Computed values

Calculations on tetragonal Nb<sub>2</sub>NiPd (space group P4/mmm) with DFT (r2SCAN) yield a width of the hyperbolic frequency range of 0.00 eV and an average imaginary part of the interband relative permittivity (800–2500 nm) of 50.
With DFT (r2SCAN), we obtain for cubic RhPdAgSn (space group F-43m) a nearest-neighbour bond length d(Pd–Ag) of 2.76 angstrom, a nearest-neighbour bond length d(Rh–Ag) of 2.76 angstrom and a nearest-neighbour bond length d(Rh–Sn) of 2.76 angstrom.